First-principles data

We ran PET-MAD-S 1.6+D3(BJ) (machine-learned potential) on Ga4TeSeS2 (P3m1) and found that its E_form is -0.65 eV per atom.